Calculated properties

HSE06 gives Cr2Pd3Pt3 [Fmmm] (no spin) a density of states within about 0.4 eV of the Fermi level of 0.627 states/eV per atom. PBEsol predicts that Mg2Pt2ZnIn [P-4m2] (at 2 GPa) has a volume of 19.2 Å³/atom.